Pt3I8 in P4_12_12; rev-vdW-DF2; energy of a P43212 structure above this one: 0.000 eV/atom